{"formula": "beryllium oxide", "sg": "P6_3mc, hexagonal", "case": "cleavage on the (0001) plane, w-structure, fracture between planes separated by 1.65 Å, exposing Be on one side and O on the opposite side", "xc": "r2SCAN meta-GGA", "remark": "on a k-mesh that may miss the band edges", "computed band gap at a rigid opening of 1.4 Å [eV]": 0.68, "computed band gap at a rigid opening of 1.9 Å [eV]": 0.00, "computed band gap at a rigid opening of 2.6 Å [eV]": 0.00, "computed band gap at a rigid opening of 3.6 Å [eV]": 0.00}
{"formula": "germanium telluride", "sg": "R3m, rhombohedral", "case": "polar rhombohedral structure, in uniaxial strain normal to (0001), lateral lattice held", "xc": "HSE06 on r²SCAN geometries", "remark": "on a coarse k-mesh that may miss the band edges", "Eg at σ_max(r2SCAN) [eV]": 0.94}
{"formula": "gallium antimonide", "sg": "F-43m, cubic", "case": "(110) biaxial tension, equal in-plane strains, zero out-of-plane normal stress", "xc": "r2SCAN meta-GGA", "remark": "on a k-mesh that may miss the band edges", "computed Eg at 10% in-plane biaxial strain [eV]": 0.00, "computed Eg at 12% in-plane biaxial strain [eV]": 0.00, "computed Eg at 14% in-plane biaxial strain [eV]": 0.00, "computed Eg at 16% in-plane biaxial strain [eV]": 0.00, "computed Eg at 18% in-plane biaxial strain [eV]": 0.00}
{"formula": "zinc sulfide", "sg": "P6_3mc, hexagonal", "case": "cleavage on the (10-10) plane, wurtzite, cleaved across the 2.20 Å interlayer spacing, mixed Zn/S termination on both faces", "xc": "r2SCAN meta-GGA", "remark": "on a k-mesh that may miss the band edges", "computed band gap at a rigid opening of 0.15 Å [eV]": 2.72, "computed band gap at a rigid opening of 0.3 Å [eV]": 2.66, "computed band gap at a rigid opening of 0.45 Å [eV]": 2.59, "computed band gap at a rigid opening of 0.6 Å [eV]": 2.51, "computed band gap at a rigid opening of 0.8 Å [eV]": 2.40, "computed band gap at a rigid opening of 1.05 Å [eV]": 2.26}